DFT results

With r²SCAN, we obtain for Nb₂MoB₆ (P6/mmm) a density of states at the Fermi level of 0.32 per eV per atom.